First-principles data

Task: estimate the r²SCAN+U result for RaSrCu2O4 (P4/mmm, No. 123).
Answer: magnetic moment 0.0 μB per atom

Task: estimate the r²SCAN+U result for MnTiWO6 (P-31c, No. 163).
Answer: magnetic moment 0.0 μB per atom

Q: What does r²SCAN give for SrLa5Sn3 (P6_3/mcm, No. 193)?
A: The magnetic moment is 0.4 μB per atom.

Task: estimate the r²SCAN+U result for MnBO3 (P-1).
Answer: magnetic moment 0.8 μB per atom